{"compound": "zinc blende gallium(III) arsenide", "system": "defect pair of a carbon substitutional on arsenic and a gallium antisite on the arsenic site, charge 0, spin 1/2, about Cs symmetry, nucleus: Ga with 4 As at 2.45 to 2.48 Å, 6.04 Å from the atom with the most spin, mean of 2 alike", "method": "PBEsol on HSE06 geometries", "remark": "probably depends on the cell's size; the isotropic part lacks core polarization", "gallium-69 contact hyperfine constant [MHz]": 17.0, "dipolar hyperfine coupling T(⁶⁹Ga) (A∥ = A_iso + 2T) [MHz]": 4.02}